When ordered Sn0.25Ge0.125Si0.625 in Pmm2, orthorhombic is calculated with PBEsol, the a is 4.035 Å, the cell length b is 8.115 Å and the unit-cell parameter c is 5.745 Å.

When Fe2Co2PtNi(110) in P4/mmm, tetragonal (d_slab = 4.1 Å) is calculated with PBE, the WF is 4.83 eV.

We ran PBE on Y2ScAlN4 in R3m, rhombohedral and found that its computed minimum direct band gap is 1.200 eV.

When neutral V_{Cd} (site 4 of 4) in Cd4Hg2STe5 in P3m1, trigonal (36 atoms/cell) is calculated with PBE, the average nearest-neighbor outward relaxation at the defect site is -0.208 Å and the maximum atomic displacement in the host lattice is 0.660 Å.

When ZrTi2N3(010) in Immm, orthorhombic (d_slab = 6.5 Å) is calculated with r²SCAN (remark: doubtful: it includes the strain energy of another functional's geometry), the surface formation energy is 1.42 J m⁻².

When Si3GeSn2(100) in Imm2, orthorhombic (8.3 Å slab, dangling bonds saturated with H) is calculated with PBE, the distance between the slab's top and bottom atomic planes, not counting H is 6.361 Å and the d_min (non-H atoms only) is 2.357 Å.

We ran r²SCAN on rutile VO2(100) (d_slab = 6.9 Å) and found that its magnetic moment per atom is 0.33 μB per atom.

When Co2FeAl(110) in P4/mmm, tetragonal (d_slab = 4.0 Å) is calculated with PBEsol, the WF is 4.59 eV.

When a neutral O vacancy (site 3 of 6) in InGa3O6 in Cm (30-atom cell) is calculated with PBE, the average nearest-neighbor outward relaxation at the defect site is -0.031 Å and the maximum atomic displacement in the host lattice is 0.288 Å.

We ran PBE+D3(BJ) on neutral Li_{i} in Al7Te10 in R32, rhombohedral (Te-rich limit, 34-atom supercell) (remark: doubtful: it includes the strain energy of another functional's geometry) and found that its formation energy E_f is -0.74 eV.

When LiSbTe2(10-10) in P-3m1, trigonal (d_slab = 14.8 Å) is calculated with PBEsol, the mean NN distance is 2.889 Å, the separation of the film's two opposite outermost atomic planes is 13.41 Å and the shortest interatomic distance is 2.815 Å.

We ran r²SCAN on neutral Sn_{Ge} (site 1 of 3) in SnGe3Si2N8 in Pm, monoclinic (42 atoms/cell) and found that its computed largest energy gap near the Fermi level is 2.719 eV and its computed ε(lowest unoccupied) − ε(highest occupied) is 2.719 eV.

When In2Ga2Al2Sb5As in Pm, monoclinic is calculated with r²SCAN, the average nearest-neighbor distance around As (CN = 4) is 2.574 Å and the average nearest-neighbor distance around Sb (CN = 4) is 2.718 Å.

We ran PBEsol on neutral V_{Al} in Ga5AlAs6 in P3m1, trigonal (48 atoms per supercell, pure elements as reference) and found that its formation energy E_f is 3.46 eV.

When HgZnSSe in R3m, rhombohedral is calculated with r2SCANh+D4, the computed largest energy gap near the Fermi level is 0.792 eV and the computed ε(lowest unoccupied) − ε(highest occupied) is 0.792 eV.

When omega-phase Ti(11-20) (d_slab = 4.5 Å) is calculated with PBE (remark: doubtful: it includes the strain energy of another functional's geometry), the surface formation energy is 2.13 J m⁻². In experiments on Ti (P63/mmc), the mean surface energy is 1.7 J/m².